First-principles data

formula	symmetry	system	theory	remark	result
F4NaTl	P4/mmm, no. 123	element: F, temperature: 800, vacancies: 0	PET-MAD corrected by r²SCAN, by classical dynamics	-	log₁₀ D*_F (800 K, perfect crystal, MD with DFT-corrected potential, value or upper limit) -5.13 cm²/s; log F-ion conductivity (or upper bound) of the defect-free crystal at 800 K 0.23 log₁₀ of S/cm; Arrhenius activation energy of fluorine diffusivity in the pristine bulk crystal from MD simulations using a DFT-corrected machine-learning potential 0.30 eV
CsF12LaPb4	C2, no. 5	element: F, temperature: 800, vacancies: 0	PET-MAD corrected by r²SCAN, by classical dynamics	-	log₁₀ D*_F (800 K, perfect crystal, MD with DFT-corrected potential, value or upper limit) -4.83 cm²/s; log F-ion conductivity (or upper bound) of the defect-free crystal at 800 K 0.32 log₁₀ of S/cm; Arrhenius activation energy of fluorine diffusivity in the pristine bulk crystal from MD simulations using a DFT-corrected machine-learning potential 0.25 eV
K2HfF6 (potassium fluorohafnate)	C2/c, no. 15	-	PET-MAD corrected by r²SCAN, by classical dynamics	an upper limit	log₁₀ D*_F (800 K, perfect crystal, MD with DFT-corrected potential, value or upper limit) -7.86 cm²/s; log F-ion conductivity (or upper bound) of the defect-free crystal at 800 K -2.86 log₁₀ of S/cm
F7PaRa	P2_1/m, no. 11	element: F, temperature: 800, vacancies: 0	PET-MAD corrected by r²SCAN, by classical dynamics	-	log₁₀ D*_F (800 K, perfect crystal, MD with DFT-corrected potential, value or upper limit) -5.38 cm²/s
BaSnF4 (barium tin tetrafluoride)	P4/nmm, no. 129	element: F, temperature: 800, vacancies: 0	PET-MAD corrected by r²SCAN+rVV10, by classical dynamics	-	log₁₀ D*_F (800 K, perfect crystal, MD with DFT-corrected potential, value or upper limit) -5.88 cm²/s; log F-ion conductivity (or upper bound) of the defect-free crystal at 800 K -0.61 log₁₀ of S/cm; Arrhenius activation energy of fluorine diffusivity in the pristine bulk crystal from MD simulations using a DFT-corrected machine-learning potential 0.53 eV
ClF2La	Cmcm, no. 63	-	PET-MAD corrected by r²SCAN, by classical dynamics	an upper limit	log₁₀ D*_F (800 K, perfect crystal, MD with DFT-corrected potential, value or upper limit) -8.48 cm²/s; log F-ion conductivity (or upper bound) of the defect-free crystal at 800 K -3.71 log₁₀ of S/cm
F7LaPb2	P1, no. 1	element: F, temperature: 800, vacancies: 0	PET-MAD corrected by r²SCAN, by classical dynamics	-	log₁₀ D*_F (800 K, perfect crystal, MD with DFT-corrected potential, value or upper limit) -5.22 cm²/s; log F-ion conductivity (or upper bound) of the defect-free crystal at 800 K 0.10 log₁₀ of S/cm; Arrhenius activation energy of fluorine diffusivity in the pristine bulk crystal from MD simulations using a DFT-corrected machine-learning potential 0.33 eV
F7LaNi	P2_1, no. 4	element: F, temperature: 800, vacancies: 0	PET-MAD corrected by r²SCAN+U, by classical dynamics	an upper limit	log₁₀ D*_F (800 K, perfect crystal, MD with DFT-corrected potential, value or upper limit) -7.59 cm²/s; log F-ion conductivity (or upper bound) of the defect-free crystal at 800 K -2.49 log₁₀ of S/cm
K2NiF6 (potassium hexafluoronickelate)	Fm-3m, no. 225	-	PET-MAD corrected by r²SCAN+U, by classical dynamics	an upper limit	log₁₀ D*_F (800 K, perfect crystal, MD with DFT-corrected potential, value or upper limit) -8.50 cm²/s; log F-ion conductivity (or upper bound) of the defect-free crystal at 800 K -3.54 log₁₀ of S/cm
F6PbSnSr	Cmcm, no. 63	element: F, temperature: 800, vacancies: 0	PET-MAD corrected by r²SCAN+rVV10, by classical dynamics	-	log₁₀ D*_F (800 K, perfect crystal, MD with DFT-corrected potential, value or upper limit) -4.86 cm²/s; log F-ion conductivity (or upper bound) of the defect-free crystal at 800 K 0.43 log₁₀ of S/cm; Arrhenius activation energy of fluorine diffusivity in the pristine bulk crystal from MD simulations using a DFT-corrected machine-learning potential 0.26 eV
KLaF4 (potassium lanthanum tetrafluoride)	P4/mmm, no. 123	element: F, temperature: 800, vacancies: 0	PET-MAD corrected by r²SCAN, by classical dynamics	an upper limit	log₁₀ D*_F (800 K, perfect crystal, MD with DFT-corrected potential, value or upper limit) -7.22 cm²/s; log F-ion conductivity (or upper bound) of the defect-free crystal at 800 K -2.11 log₁₀ of S/cm
CdF6Pb2	Immm, no. 71	element: F, temperature: 800, vacancies: 0	PET-MAD corrected by r²SCAN, by classical dynamics	-	log₁₀ D*_F (800 K, perfect crystal, MD with DFT-corrected potential, value or upper limit) -4.91 cm²/s; log F-ion conductivity (or upper bound) of the defect-free crystal at 800 K 0.30 log₁₀ of S/cm; Arrhenius activation energy of fluorine diffusivity in the pristine bulk crystal from MD simulations using a DFT-corrected machine-learning potential 0.28 eV
LiCaGaF6	P-31c	-	PET-MAD corrected by r²SCAN, by classical dynamics	an upper limit	log₁₀ D*_F (800 K, perfect crystal, MD with DFT-corrected potential, value or upper limit) -8.55 cm²/s; log F-ion conductivity (or upper bound) of the defect-free crystal at 800 K -3.46 log₁₀ of S/cm